Relaxed structures from a DFT study of NbAl3 (I4/mmm); D022 structure, in shear on (001) along [010]

They can include metastable forms, forms that only their symmetry keeps from distorting, and reference structures, such as a clean host or a free molecule. Many lattices were held, and may come from another functional.

The crystal (NbAl3), relaxed in r2SCAN with its shear strain held at 1.4% and its other strains free:
{"group": "C2/m", "cell": {"a": 9.343, "b": 3.831, "c": 3.832, "beta": 113.41}, "sites": [["Al", "2d", 0, 0.5, 0.5], ["Al", "4i", 0.25, 0.5, 0.2495], ["Nb", "2a", 0, 0, 0]]}

The crystal (NbAl3), relaxed in r2SCAN with its shear strain held at 3.5% and its other strains free:
{"group": "C2/m", "cell": {"a": 9.28, "b": 3.83, "c": 3.835, "beta": 112.39}, "sites": [["Al", "2d", 0, 0.5, 0.5], ["Al", "4i", 0.2499, 0.5, 0.2485], ["Nb", "2a", 0, 0, 0]]}

The crystal (NbAl3), relaxed in r2SCAN with its shear strain held at 7% and its other strains free:
{"group": "C2/m", "cell": {"a": 9.197, "b": 3.823, "c": 3.842, "beta": 110.64}, "sites": [["Al", "2d", 0, 0.5, 0.5], ["Al", "4i", 0.2498, 0.5, 0.2468], ["Nb", "2a", 0, 0, 0]]}

The crystal (NbAl3), relaxed in r2SCAN with its shear strain held at 10.5% and its other strains free:
{"group": "C2/m", "cell": {"a": 9.14, "b": 3.813, "c": 3.854, "beta": 108.85}, "sites": [["Al", "2d", 0, 0.5, 0.5], ["Al", "4i", 0.2494, 0.5, 0.245], ["Nb", "2a", 0, 0, 0]]}

The crystal (NbAl3), relaxed in r2SCAN with its shear strain held at 14% and its other strains free:
{"group": "C2/m", "cell": {"a": 9.108, "b": 3.8, "c": 3.868, "beta": 107.03}, "sites": [["Al", "2d", 0, 0.5, 0.5], ["Al", "4i", 0.2488, 0.5, 0.2428], ["Nb", "2a", 0, 0, 0]]}

The crystal (NbAl3), relaxed in r2SCAN with its shear strain held at 17.5% and its other strains free:
{"group": "C2/m", "cell": {"a": 9.097, "b": 3.785, "c": 3.886, "beta": 105.21}, "sites": [["Al", "2d", 0, 0.5, 0.5], ["Al", "4i", 0.2479, 0.5, 0.2402], ["Nb", "2a", 0, 0, 0]]}

The crystal (NbAl3), relaxed in r2SCAN with its shear strain held at 21% and its other strains free:
{"group": "C2/m", "cell": {"a": 9.112, "b": 3.765, "c": 3.906, "beta": 103.36}, "sites": [["Al", "2d", 0, 0.5, 0.5], ["Al", "4i", 0.2472, 0.5, 0.2381], ["Nb", "2a", 0, 0, 0]]}

The crystal (NbAl3), relaxed in r2SCAN with its shear strain held at 24.5% and its other strains free:
{"group": "C2/m", "cell": {"a": 9.142, "b": 3.743, "c": 3.93, "beta": 101.54}, "sites": [["Al", "2d", 0, 0.5, 0.5], ["Al", "4i", 0.2464, 0.5, 0.2359], ["Nb", "2a", 0, 0, 0]]}

The crystal (NbAl3), relaxed in r2SCAN with its shear strain held at 28% and its other strains free:
{"group": "C2/m", "cell": {"a": 9.185, "b": 3.72, "c": 3.958, "beta": 99.77}, "sites": [["Al", "2d", 0, 0.5, 0.5], ["Al", "4i", 0.2453, 0.5, 0.2334], ["Nb", "2a", 0, 0, 0]]}

The crystal (NbAl3), relaxed in r2SCAN with its shear strain held at 35% and its other strains free:
{"group": "C2/m", "cell": {"a": 9.313, "b": 3.668, "c": 4.023, "beta": 96.3}, "sites": [["Al", "2d", 0, 0.5, 0.5], ["Al", "4i", 0.2428, 0.5, 0.228], ["Nb", "2a", 0, 0, 0]]}

The crystal (NbAl3), relaxed in r2SCAN with its shear strain held at 38.5% and its other strains free:
{"group": "C2/m", "cell": {"a": 9.407, "b": 3.639, "c": 4.057, "beta": 94.62}, "sites": [["Al", "2d", 0, 0.5, 0.5], ["Al", "4i", 0.2409, 0.5, 0.2249], ["Nb", "2a", 0, 0, 0]]}

The crystal (NbAl3), relaxed in r2SCAN with its shear strain held at 31.5% and its other strains free:
{"group": "C2/m", "cell": {"a": 9.242, "b": 3.697, "c": 3.987, "beta": 98.0}, "sites": [["Al", "2d", 0, 0.5, 0.5], ["Al", "4i", 0.244, 0.5, 0.2305], ["Nb", "2a", 0, 0, 0]]}

The crystal (NbAl3), relaxed in PBEsol with its shear strain held at 1.4% and its other strains free:
{"group": "C2/m", "cell": {"a": 9.34, "b": 3.825, "c": 3.825, "beta": 113.38}, "sites": [["Al", "2b", 0, 0.5, 0], ["Al", "4i", 0.25, 0.5, 0.7494], ["Nb", "2c", 0, 0, 0.5]]}

The crystal (NbAl3), relaxed in PBEsol with its shear strain held at 3.5% and its other strains free:
{"group": "C2/m", "cell": {"a": 9.277, "b": 3.823, "c": 3.828, "beta": 112.35}, "sites": [["Al", "2b", 0, 0.5, 0], ["Al", "4i", 0.2499, 0.5, 0.7484], ["Nb", "2c", 0, 0, 0.5]]}

The crystal (NbAl3), relaxed in PBEsol with its shear strain held at 7% and its other strains free:
{"group": "C2/m", "cell": {"a": 9.194, "b": 3.816, "c": 3.836, "beta": 110.6}, "sites": [["Al", "2b", 0, 0.5, 0], ["Al", "4i", 0.2497, 0.5, 0.7467], ["Nb", "2c", 0, 0, 0.5]]}

The crystal (NbAl3), relaxed in PBEsol with its shear strain held at 10.5% and its other strains free:
{"group": "C2/m", "cell": {"a": 9.138, "b": 3.804, "c": 3.849, "beta": 108.83}, "sites": [["Al", "2b", 0, 0.5, 0], ["Al", "4i", 0.2493, 0.5, 0.7447], ["Nb", "2c", 0, 0, 0.5]]}

The crystal (NbAl3), relaxed in PBEsol with its shear strain held at 14% and its other strains free:
{"group": "C2/m", "cell": {"a": 9.105, "b": 3.79, "c": 3.865, "beta": 107.02}, "sites": [["Al", "2b", 0, 0.5, 0], ["Al", "4i", 0.2485, 0.5, 0.7422], ["Nb", "2c", 0, 0, 0.5]]}

The crystal (NbAl3), relaxed in PBEsol with its shear strain held at 17.5% and its other strains free:
{"group": "C2/m", "cell": {"a": 9.097, "b": 3.773, "c": 3.885, "beta": 105.2}, "sites": [["Al", "2b", 0, 0.5, 0], ["Al", "4i", 0.2476, 0.5, 0.7396], ["Nb", "2c", 0, 0, 0.5]]}

The crystal (NbAl3), relaxed in PBEsol with its shear strain held at 21% and its other strains free:
{"group": "C2/m", "cell": {"a": 9.109, "b": 3.751, "c": 3.908, "beta": 103.38}, "sites": [["Al", "2b", 0, 0.5, 0], ["Al", "4i", 0.2467, 0.5, 0.7372], ["Nb", "2c", 0, 0, 0.5]]}

The crystal (NbAl3), relaxed in PBEsol with its shear strain held at 24.5% and its other strains free:
{"group": "C2/m", "cell": {"a": 9.14, "b": 3.727, "c": 3.935, "beta": 101.58}, "sites": [["Al", "2d", 0, 0.5, 0.5], ["Al", "4i", 0.2457, 0.5, 0.2347], ["Nb", "2a", 0, 0, 0]]}

The crystal (NbAl3), relaxed in PBEsol with its shear strain held at 28% and its other strains free:
{"group": "C2/m", "cell": {"a": 9.178, "b": 3.699, "c": 3.97, "beta": 99.85}, "sites": [["Al", "2d", 0, 0.5, 0.5], ["Al", "4i", 0.2445, 0.5, 0.2321], ["Nb", "2a", 0, 0, 0]]}

The crystal (NbAl3), relaxed in PBEsol with its shear strain held at 35% and its other strains free:
{"group": "C2/m", "cell": {"a": 9.304, "b": 3.626, "c": 4.057, "beta": 96.52}, "sites": [["Al", "2d", 0, 0.5, 0.5], ["Al", "4i", 0.2417, 0.5, 0.2267], ["Nb", "2a", 0, 0, 0]]}

The crystal (NbAl3), relaxed in PBEsol with its shear strain held at 31.5% and its other strains free:
{"group": "C2/m", "cell": {"a": 9.233, "b": 3.667, "c": 4.009, "beta": 98.15}, "sites": [["Al", "2d", 0, 0.5, 0.5], ["Al", "4i", 0.2431, 0.5, 0.2291], ["Nb", "2a", 0, 0, 0]]}

The crystal (NbAl3), relaxed in RPBE with its shear strain held at 1.4% and its other strains free:
{"group": "C2/m", "cell": {"a": 9.458, "b": 3.874, "c": 3.875, "beta": 113.38}, "sites": [["Al", "2d", 0, 0.5, 0.5], ["Al", "4i", 0.25, 0.5, 0.2495], ["Nb", "2a", 0, 0, 0]]}

The crystal (NbAl3), relaxed in RPBE with its shear strain held at 3.5% and its other strains free:
{"group": "C2/m", "cell": {"a": 9.395, "b": 3.872, "c": 3.877, "beta": 112.36}, "sites": [["Al", "2d", 0, 0.5, 0.5], ["Al", "4i", 0.2499, 0.5, 0.2483], ["Nb", "2a", 0, 0, 0]]}

The crystal (NbAl3), relaxed in RPBE with its shear strain held at 7% and its other strains free:
{"group": "C2/m", "cell": {"a": 9.311, "b": 3.865, "c": 3.885, "beta": 110.61}, "sites": [["Al", "2d", 0, 0.5, 0.5], ["Al", "4i", 0.2497, 0.5, 0.2465], ["Nb", "2a", 0, 0, 0]]}

The crystal (NbAl3), relaxed in RPBE with its shear strain held at 10.5% and its other strains free:
{"group": "C2/m", "cell": {"a": 9.254, "b": 3.854, "c": 3.899, "beta": 108.84}, "sites": [["Al", "2d", 0, 0.5, 0.5], ["Al", "4i", 0.2493, 0.5, 0.2444], ["Nb", "2a", 0, 0, 0]]}

The crystal (NbAl3), relaxed in RPBE with its shear strain held at 14% and its other strains free:
{"group": "C2/m", "cell": {"a": 9.221, "b": 3.84, "c": 3.917, "beta": 107.04}, "sites": [["Al", "2d", 0, 0.5, 0.5], ["Al", "4i", 0.2486, 0.5, 0.2419], ["Nb", "2a", 0, 0, 0]]}

The crystal (NbAl3), relaxed in RPBE with its shear strain held at 17.5% and its other strains free:
{"group": "C2/m", "cell": {"a": 9.212, "b": 3.823, "c": 3.937, "beta": 105.22}, "sites": [["Al", "2d", 0, 0.5, 0.5], ["Al", "4i", 0.2476, 0.5, 0.2391], ["Nb", "2a", 0, 0, 0]]}

The crystal (NbAl3), relaxed in RPBE with its shear strain held at 21% and its other strains free:
{"group": "C2/m", "cell": {"a": 9.224, "b": 3.802, "c": 3.962, "beta": 103.41}, "sites": [["Al", "2d", 0, 0.5, 0.5], ["Al", "4i", 0.2466, 0.5, 0.2365], ["Nb", "2a", 0, 0, 0]]}

The crystal (NbAl3), relaxed in RPBE with its shear strain held at 24.5% and its other strains free:
{"group": "C2/m", "cell": {"a": 9.254, "b": 3.778, "c": 3.991, "beta": 101.62}, "sites": [["Al", "2d", 0, 0.5, 0.5], ["Al", "4i", 0.2456, 0.5, 0.2339], ["Nb", "2a", 0, 0, 0]]}

The crystal (NbAl3), relaxed in RPBE with its shear strain held at 28% and its other strains free:
{"group": "C2/m", "cell": {"a": 9.294, "b": 3.751, "c": 4.027, "beta": 99.89}, "sites": [["Al", "2d", 0, 0.5, 0.5], ["Al", "4i", 0.2444, 0.5, 0.2311], ["Nb", "2a", 0, 0, 0]]}

The crystal (NbAl3), relaxed in RPBE with its shear strain held at 35% and its other strains free:
{"group": "C2/m", "cell": {"a": 9.422, "b": 3.686, "c": 4.11, "beta": 96.54}, "sites": [["Al", "2d", 0, 0.5, 0.5], ["Al", "4i", 0.2414, 0.5, 0.2247], ["Nb", "2a", 0, 0, 0]]}

The crystal (NbAl3), relaxed in RPBE with its shear strain held at 31.5% and its other strains free:
{"group": "C2/m", "cell": {"a": 9.35, "b": 3.721, "c": 4.065, "beta": 98.18}, "sites": [["Al", "2d", 0, 0.5, 0.5], ["Al", "4i", 0.2429, 0.5, 0.2278], ["Nb", "2a", 0, 0, 0]]}
